DFT results

We ran HSE06 on a Si vacancy neighboring a vanadium substitutional on Si in 4H-SiC (4H polytype, charge -2, spin 1/2, on the hexagonal site of Si and the quasi-cubic site of Si, about C1 symmetry) (remark: the ground state is unsure) and found that its total spin population on the C atoms is 1.04 electrons, its total spin population on the Si atoms is 0.04 electrons and its total spin population on the V atoms is -0.07 electrons.

When a substitutional In dopant in cubic diamond (C) (charge 0, spin 1/2, about C3v symmetry) is calculated with HSE06, the total spin population on the C atoms is 0.92 electrons and the total spin population on the In atoms is 0.08 electrons.